Simulation summary

Crystal; Case; Functional; Remark; Relative energy of the initial configuration (zero: neutral passivated defect alone + gaseous NH₃) [eV]; TS energy vs. isolated neutral passivated site + NH₃(g) [eV]; ΔE of the final state (reference: passivated site alone at q = 0 and free NH₃) [eV]
SiO₂ on (001) silicon (model 3); Si dangling bond (backed by three Si, a centre of the Pb family) near the interface, 0.9 Å into the Si from interface 1, total charge 0, reaction: Si-H + NH3 → Si-NH2 + H2; hybrid DFT (HSE06); "one path at one site in one model; not checked against measurements"; 0.20; 1.50; 0.44